DD-RSH-CAM predicts that Mo on Si's site in 4H-SiC (P63mc) (on the 2a site with 4 C neighbours at a mean 1.88 Å) (remark: less sure for a partly filled d or f shell) has a trap level Et − Ev (+2/+1) of 0.64 eV, a trap depth Ec − Et (+2/+1) of 2.70 eV, a trap level Et − Ev (+1/0) of 1.24 eV, a trap depth Ec − Et (+1/0) of 2.10 eV, a trap level Et − Ev (0/−1) of 3.17 eV and a trap depth Ec − Et (0/−1) of 0.17 eV.
PBEsol ΔSCF on r2SCAN+rVV10 geometries predicts that a C atom (in C2H5S; bonded to 3 H and C) of the adsorbed product of the step OH* + EtSH → SEt* + H2O on hydroxylated wurtzite ZnO(0001), with 5.6 bridging OH per nm² (coverage 0.92 per nm²) (remark: not checked against measurements; the slab has an unscreened polarization field; the product may have lower forms) has a C 1s XPS chemical shift from C bound to 3 H and one C in gas-phase CH3CH2SH of -2.15 eV.